diamond cubic Si (space group Fd-3m), B on Si's site next to Bi on Si's site, charge 0, atom: Si with 3 Si at 2.34 Å and 1 Bi at 2.64 Å, 2.6 Å from the defect
functional: HSE06 ΔSCF on r²SCAN geometries
remark: such values missed their lab check; one k-point can split like atoms by about 0.3 eV; the frozen core may make Si's shifts 10 to 20% too large
core-level Si 2p binding-energy shift (relative to the perfect crystal): 0.16 eV

Si(001)–SiO2 interface subjected to a biaxial compression of 1.5%, Si atom (bonded to 4 O at 1.60 to 1.62 Å; 1.1 Å into the amorphous SiO2 from the interface) in a stack
functional: r²SCAN ΔSCF on HSE06 geometries
remark: atoms' shifts narrowly missed their lab check; one small model of the interface; the frozen core made Si's shifts 12% too large in test molecules; includes this model's interface dipole
core-level Si 2p binding-energy shift (relative to the mean line inside the Si): 3.68 eV